Computed values

At the r2SCAN with HSE06 band edges level, a vacancy on the silicon sublattice in orthorhombic distrontium silicide (remark: further charges may be stable) shows a (+2/+1) level relative to the valence band maximum of 0.61 eV and a (+2/+1) level's depth below the conduction band minimum of 0.21 eV.

According to r2SCAN+rVV10 with HSE06 band edges, oxygen on the arsenic site in rhombohedral K3Ag3As2 (potassium silver arsenide) (No. 166) has a zero-phonon line for hole capture in charge state -1 of 1.29 eV, a Franck-Condon shift dFC for capture of a hole by a center of charge -1 of 0.26 eV, an average phonon energy for hole capture in charge state -1 of 23 meV, a HR factor S, lower limit (h⁺ capture, charge state -1) of 11.3, a classical barrier height Eb for nonradiative h⁺ capture at q = -1 of 1.02 eV and a luminescence band maximum for radiative capture of a hole by the defect with charge -1 of 1.03 eV.

According to r²SCAN, AlSiP3 (Pnma) has a formation energy from the elements of -0.38 eV atom⁻¹.

At the r2SCAN+rVV10 level, monoclinic O3 Pd1 Te1 (No. 11) shows an electron affinity EEA of the free-standing monolayer of 3.46 eV, a layer thickness between outermost atomic planes of 4.33 Å, an interlayer distance in the bulk crystal of 6.24 Å and a min. interlayer contact length of 2.70 Å.